{"compound": "gas-phase dissociative electron attachment e⁻ + Pt(MeCp)Me → Pt(MeCp)⁻ (rearranged) + CH3", "method": "PBE0-D3(BJ)//ωB97X-D3(BJ)", "remark": "not checked against measurements; a ground state's spin is unsure", "thermochemical onset at 0 K [eV]": 1.39}
{"compound": "a free-standing (010) film of 6 cation layers cut from monoclinic (P21/c) Hf0.5Zr0.5O2", "system": "Hf and Zr in alternate planes, with 1 × (O replaced by 2 Cl) on each face per 27 Å² cell", "method": "r²SCAN+rVV10", "remark": "not checked against measurements", "average M–O_4c bond length at the lower-vacuum-level surface [Å]": 2.21, "Bader charge averaged over O sites bound to 4 cations on the face of lower vacuum level [e]": -1.35}
{"compound": "the reaction BH* → B* + H* on Mo(110)", "method": "RPBE//rev-vdW-DF2", "remark": "not checked against measurements", "ΔEr (each adsorbed species calculated separately) [eV]": 0.01}
{"compound": "gas-phase bond cleavage in MoBr2(CO)3⁻ yielding MoBr(CO)3 + Br⁻", "method": "ωB97M-V//ωB97X-D3(BJ)", "remark": "not checked against measurements", "dissociation energy (T = 0 K) [eV]": 2.46}
{"compound": "gas-phase protolysis Al(CH3CH(CH3)O)(CH3)2 + HCOOH → Al(CH3CH(CH3)O)(HCOO)(CH3) + CH4", "method": "transition-state theory with Eckart tunneling on ωB97M-V//ωB97X-D3(BJ)", "remark": "this method missed its lab check on rates; overstated, as the saddle lies below the reactants", "log₁₀ of the rate coefficient in cm³ molecule⁻¹ s⁻¹ at 100 °C in the high-pressure limit": -9.4, "log₁₀ of the rate coefficient in cm³ molecule⁻¹ s⁻¹ at 200 °C in the high-pressure limit": -9.7, "log₁₀ of the rate coefficient in cm³ molecule⁻¹ s⁻¹ at 300 °C in the high-pressure limit": -10.6, "log₁₀ of the rate coefficient in cm³ molecule⁻¹ s⁻¹ at 400 °C in the high-pressure limit": -11.3}
{"compound": "polar orthorhombic (Pca21) HfO2 with W on 6.25% of the cation sites and compensating vacancies on 3.12% of the cation sites", "system": "stress-free, one quasi-random Hf29W2O64 cell", "method": "LDA", "remark": "not checked against measurements", "a-axis lattice constant [Å]": 5.182, "lattice parameter b [Å]": 4.958, "cell parameter c [Å]": 4.984}
{"compound": "Si-terminated bare CoSi2(111) surface (outermost trilayer Si-Co-Si)", "system": "Cl atom (bonded to Si of the surface; one of 2 alike) of reacted WCl5 (split into Cl2W (on Co and Si), 2 × Cl (on Si) and Cl (on Co and Si)), coverage = 0.91/nm2", "method": "PBEsol ΔSCF on r²SCAN+rVV10 geometries", "remark": "its lab check passed, but had no case like this; other products may be lower", "Fermi-referenced Cl 2p3/2 XPS binding energy calibrated to a single measured peak [eV]": 198.27}
{"compound": "a vacancy of W in free-standing monolayer WSi2N4", "method": "dielectric-dependent range-separated hybrid r²SCAN", "remark": "a further charge may be stable", "largest stable q (signed) [e]": 0.00, "q_min (stable charge states) [e]": -2}
{"compound": "Si2N2O", "space_group": "Cmc21", "system": "vacancy of N, charge +2, spin 1/2, about C1 symmetry, nucleus: Si with 1 O at 1.67 Å and 3 N at 1.71 to 1.72 Å, 5.17 Å from the atom with the most spin", "method": "HSE06", "remark": "this charge is never the stable one; the isotropic part lacks core polarization", "²⁹Si HFC Axx (principal value of smallest magnitude) [MHz]": -8.60, "²⁹Si hyperfine parameter A2 (principal values ordered by magnitude) [MHz]": -8.62, "silicon-29 hyperfine interaction along the principal axis of strongest coupling [MHz]": -12.3}
{"compound": "InP", "system": "vacancy–vacancy defect pair (V_In–V_P), charge +1, spin 1/2, about Cs symmetry, nucleus: P with 4 In at 2.55 to 2.57 Å, 4.07 Å from the atom with the most spin", "method": "r²SCAN on HSE06 geometries", "remark": "the isotropic part lacks core polarization", "isotropic ³¹P hyperfine coupling constant [MHz]": 32.4, "³¹P anisotropic hyperfine coupling constant b (A∥ = a + 2b) [MHz]": 16.0}
{"compound": "tetragonal P42/nmc Hf0.5Zr0.5O2 with Sb substituting 12.5% of the cation sites and charge-compensating vacancies on 3.12% of the O sites", "system": "0 GPa, Hf14Zr14Sb4O62 quasirandom supercell, single configuration", "method": "HSE06", "remark": "not checked against measurements; the tetragonal cell is distorted, and is tetragonal only on average", "mean electronic dielectric constant": 4.73}
{"compound": "In-site Al in free-standing InSe single layer", "method": "dielectric-dependent range-separated hybrid r²SCAN", "remark": "a charge is only barely stable", "stable charge state at midgap Fermi level [e]": 0.00, "largest stable q (signed) [e]": 1, "q_min (stable charge states) [e]": 0.00}